| Formula | System | Method | Remark | Result |
|---|---|---|---|---|
| InGaZnO4 in a low-density amorphous state at 5.53 g/cm³ | H atom (of a hydroxyl; nearest O at 0.976 and 2.21 Å; its O has Ga at 1.88 Å (which has 4 O), Zn at 2.09 Å (4 O), Zn at 2.12 Å (5 O)) at interstitial H (charge +1; as a hydroxyl; nearest metals Ga at 2.3 Å, Zn at 2.6 Å, Zn at 2.7 Å, Ga at 2.9 Å and In at 3.1 Å) | HSE06 on r²SCAN geometries | such values missed their lab check, which had only other elements; a learned potential made the glass | ²H quadrupolar coupling constant (C_Q) 0.267 MHz; η (EFG) 0.05 |
| a-SiO2 with chemisorbed Mo(NtBu)2(NMe2) (OH: 4.1 nm⁻², bound through O, formed from Mo(NtBu)2(NMe2)2 + O-H* with HNMe2 released) | reaction Mo(NtBu)2(NMe2)* + H2 → MoH(NtBu)2* + HNMe2, 1.45 nm² cell, gas at 10 Pa | transition-state theory on rev-vdW-DF2//r²SCAN+rVV10 | not checked against measurements; one patch of a glass that a learned potential made; the slab has a lower form | Arrhenius activation energy at 250 °C, relative to the adsorbed state 1.25 eV; decadic logarithm of the rate coefficient in s⁻¹ for reaction out of the adsorbed state at 250 °C -1.8; common logarithm of the rate coefficient for the reverse process (per second) at 250 °C 3.1; activation energy from the local Arrhenius slope for gaseous product desorption at 250 °C 0.77 eV; log10(k_des/s⁻¹) of the gaseous product at 250 °C 10.0; log10 of the reaction probability at 250 °C -14.5 |